Simulation summary

Formula; Space group; Functional; Coherence fraction κC/(κP + κC) at 300 K from r2SCAN BTE calculations [%]; max-to-min anisotropy ratio of the phonon thermal conductivity at 300 K from r²SCAN BTE calculations; 300 K lattice thermal conductivity (LTC) in the lowest-κ direction from r2SCAN Boltzmann transport calculations [W/(m·K)]; Average phonon linewidth-to-frequency ratio at 300 K from the Boltzmann transport equation with r2SCAN [%]; Average lattice thermal conductivity at 300 K (r2SCAN) [W/(m·K)]
B2 Ga1 O6 Sc1; R-3; Boltzmann equation in r2SCAN; 2.40; 1.19; 12.77; 1.14; 14.39